Simulation summary

crystal & theory & remark & result \\
\hline
diffusion of Ir along the (10$\bar{1}$2)[1$\bar{2}$10] symmetric tilt GB in hcp Ru & PBEsol & the same calculation in r2SCAN missed its lab check & energy of the substitutional Ir above the most stable state of Ir there 0.00 eV; energy of the pair of substitutional Ir and a vacancy on Ru sites above the most stable state of Ir there 1.63 eV \\
lattice diffusion of Ir in Rh & RPBE & the same calculation in r2SCAN missed its lab check & energy of the substitutional Ir above the most stable state of Ir there 0.00 eV; energy of the pair of substitutional Ir and a vacancy on Rh sites above the most stable state of Ir there 1.67 eV \\